Calculated properties

Calculations on HgCd₄Te₅ in R3m, #160 with DFT-r2SCAN yield an energy of formation of -0.49 eV/atom.

With r²SCAN+rVV10, we obtain for Mg2SnGeAs4 in I-4 a volume of 25.8 Å³/atom.